Calculated properties

crystal & space group & case & functional & remark & result \\
\hline
GeBiSbS$_4$ & - & 2D slab & PBEsol & doubtful & conduction band minimum below the vacuum level 5.98 eV \\
MoSSe & - & 2D slab & PBEsol & - & average in-plane Young's modulus of the sheet 123.2 N/m \\
MoReS$_2$Se$_2$ & P-6m2, no. 187 & - & r²SCAN+rVV10 & - & theoretical band gap E$_g$ 0.00 eV \\
ordered Zr$_{0.25}$Ti$_{0.75}$O$_2$ & P2/m, no. 10 & under biaxial strain of -2% in the (010) plane & SCAN & - & theoretical band gap E$_g$ 2.40 eV \\